Computed values

[r2SCAN meta-GGA] Cr2GaGe (space group P-4m2, no. 115): crystal density = 6.73 g/cm^3, signed distance to the hull of all other phases (positive above) = 53 meV atom⁻¹, energy of cohesion = 3.45 eV atom⁻¹, DOS at the Fermi level = 0.28 per eV per atom
[r2SCAN meta-GGA] LaNiB (space group P21/c, no. 14): crystal density = 6.76 g/cm^3, signed distance to the hull of all other phases (positive above) = 8 meV atom⁻¹, energy of cohesion = 5.35 eV atom⁻¹, DOS at the Fermi level = 0.51 per eV per atom
[r2SCAN meta-GGA] Rh4O3 (space group P2/c, no. 13): crystal density = 9.55 g/cm^3, signed distance to the hull of all other phases (positive above) = 95 meV atom⁻¹, energy of cohesion = 4.87 eV atom⁻¹, DOS at the Fermi level = 0.50 per eV per atom
[r2SCAN meta-GGA] Li22Cu4O13 (space group I4/m, no. 87): crystal density = 2.91 g/cm^3, signed distance to the hull of all other phases (positive above) = 104 meV atom⁻¹, energy of cohesion = 3.90 eV atom⁻¹
[r2SCAN+rVV10] Ag2GeRuSiS5 (space group Cc), no spin: crystal density = 5.27 g/cm^3, energy of cohesion = 4.04 eV atom⁻¹
[HSE06 hybrid DFT] Ba3SrCa4Re8O24 (space group Pmm2): crystal density = 8.49 g/cm^3, signed distance to the hull of all other phases (positive above) = 48 meV atom⁻¹
[r2SCAN meta-GGA] NaGaTe2 (space group I4/mcm): crystal density = 4.96 g/cm^3, signed distance to the hull of all other phases (positive above) = 8 meV atom⁻¹, energy of cohesion = 2.83 eV atom⁻¹
[r2SCAN+rVV10] PtSnO3(CO3) (space group P1, no. 1): crystal density = 6.91 g/cm^3, signed distance to the hull of all other phases (positive above) = 192 meV atom⁻¹, energy of cohesion = 4.97 eV atom⁻¹
[r2SCAN meta-GGA] TbZrVO6 (space group Pc): crystal density = 6.21 g/cm^3, signed distance to the hull of all other phases (positive above) = 33 meV atom⁻¹
[r2SCAN+rVV10] CaAlC2 (space group P21/m): crystal density = 2.84 g/cm^3
[r2SCAN meta-GGA] Sr2CoSe4 (space group Pc, no. 7): crystal density = 5.18 g/cm^3, signed distance to the hull of all other phases (positive above) = 208 meV atom⁻¹, energy of cohesion = 3.93 eV atom⁻¹, DOS at the Fermi level = 0.27 per eV per atom
[r2SCAN meta-GGA] Cu2TaO3 (space group P1): crystal density = 7.53 g/cm^3, signed distance to the hull of all other phases (positive above) = 41 meV atom⁻¹, energy of cohesion = 5.93 eV atom⁻¹, DOS at the Fermi level = 0.05 per eV per atom